1. a-Si3N4 with 4.3 NH2/nm² and 4.3 NH/nm², etch step (*N)SiF3 + HCl(g) → *NH + SiClF3(g) (HCl breaking the last Si-N back bond; once the site has reacted with 2 HF), reaction site: Si, initial bonds to F: 1.58, 1.58 and 1.58 Å, to N: 1.67 Å, bond broken: 1.67 Å, cell area: 1.16 nm²: RPBE//r2SCAN+rVV10 (remark: r2SCAN+rVV10 missed its lab check on barriers; a higher saddle may lie on the way; its edge-sharing tetrahedra may be unusually reactive; one patch of a glass that a learned potential made; one site of one small amorphous model; the surface is metastable, as it has a lower form) transition-state energy relative to the separated reactants 0.87 eV, energy barrier for the back reaction from the adsorbed product complex 0.70 eV
2. gas-phase dissociation Co(tBu-dad)2 → Co(tBu-dad) + tBu-dad, tBu-dad: 1,4-di-tert-butyl-1,4-diazabutadiene: PBE0-D3(BJ)//ωB97X-D3(BJ) (remark: not checked against measurements; a ground state's spin is unsure) BDE(0 K) 3.49 eV